Calculated properties

| compound | symmetry | functional | remark | result |
|---|---|---|---|---|
| PtLa<sub>2</sub>Ge<sub>2</sub> | C2/m, no. 12 | r2SCAN | metallic, and in good metals electrons carry most of the heat | bulk over shear modulus 2.05; longitudinal sound speed 3.92 km/s; transverse sound speed 2.13 km/s; mean sound speed 2.38 km/s; Debye temperature 243 K; minimum lattice thermal conductivity 0.54 W/(m K) |
| CaMnO<sub>4</sub>B | Pnma, no. 62 | r2SCAN+U | - | effective density of valence states at 300 K 5.1e+19 per cm³; distance to the next valence band of its spin 0.28 eV; distance to the valence top of the other spin 1.54 eV |